Computed values

## MgCsN3O6 [#146]
r2SCAN+D4 results
εs: 6.1

## Cs2HfF6 [P-3m1], on the lattice of Fr2HfF6
PBEsol results
εs: 12.1

## AgKO2 [#63]
r2SCAN+D4 results
εs: 6.5

## Hg2Li2RbCsSe4 [#35]
r²SCAN results
εs: 9.5

## rhombohedral perovskite AlBiO3, +2.4% equibiaxial strain in (11-20)
PBEsol results
remark: doubtful: two programs disagree under PBEsol
εs: 45.4
measured: unstrained AlBiO3 (rhombohedral, R3c): static permittivity 94.2 (ceramic, 298 K)

## Y2MgSiO6 [#87]
r²SCAN results
εs: 25.7

## MgZn3Te4 [P-43m]
PBEsol results
εs: 10.6

## PdCs2H4 [#136], +3.6% uniaxial deformation along [001], cell otherwise fixed
r²SCAN results
εs: 6.0

## AlInBeTe4 [#82]
PBEsol results
remark: doubtful
εs: 11.8

## Ga3Sc2N5 [#44], in the Sc2Al3N5 lattice
r²SCAN results
εs: 10.7

## Al2InScN4 [#12]
PBEsol results
εs: 31.0

## InHg2RbSe4 [#23]
r²SCAN results
εs: 8.5

## V2MgO6 [#12], -2.4% uniaxial strain parallel to [100]
PBEsol results
remark: doubtful: a label or description may not fit the structure that was computed
εs: 12.1

## Tl2HSBr [#11]
PBEsol results
εs: 31.2

## VNa3O4 [#121]
r²SCAN results
εs: 5.0

## PtSr2H4 [#139]
BLYP+D3(BJ)-ATM results
εs: 14.4